DFT results

* Er4Ni3Ge (Pmm2): DFT-r2SCAN (remark: 4f levels left out) calculated band gap 0.0 eV